{"formula": "MnCoPtNi", "sg": "P4/mmm, no. 123", "xc": "PET-OMat-S (machine-learned potential)", "ΔHf [eV/atom]": -0.1}